Q: What does HSE06 hybrid DFT give for Na2MgS2 (P-3m1, trigonal)?
A: The computed band gap is 3.41 eV.